With HSEsol, we obtain for a sheet of TaInPCl (+1.5% biaxial strain in its plane) (remark: doubtful) a work function φ of 4.6 eV. With PBE+rVV10L, we obtain for a sheet of molybdenum(IV) sulfide a work function φ of 5.7 eV. Calculations on a sheet of HfTaS2Te2 (+0.5% biaxial strain in its plane) with r2SCAN+rVV10 yield a work function φ of 4.7 eV. With WC, we obtain for a sheet of NbSnSe4 (remark: doubtful) a work function φ of 5.3 eV. With DFT (PBEsol), we obtain for a sheet of HfVSe4 (+4% biaxial strain in its plane) a work function φ of 5.6 eV. Calculations on a sheet of SrHfTe6 (+2% equibiaxial in-plane strain) with DFT (PBEsol) (remark: doubtful) yield a work function φ of 5.2 eV. With DFT (PBE), we obtain for a sheet of CuAlPBr (+1% equibiaxial in-plane strain) (remark: doubtful) a work function φ of 4.5 eV. Calculations on a sheet of ZrTiS2Se2 with DFT (LDA) yield a work function φ of 5.7 eV. Calculations on a sheet of CdWMoO6 with DFT (r2SCAN) yield a work function φ of 4.7 eV. Calculations on a sheet of Hg2Ga2SSe3 (on the lattice of In2Ga2SSe3) with PBE+D3(BJ) (remark: doubtful) yield a work function φ of 6.0 eV. Calculations on a sheet of GaInSe3 with DFT (PBEsol) yield a work function φ of 5.9 eV. Calculations on a sheet of tungsten(IV) selenide with HSE03 yield a work function φ of 4.4 eV.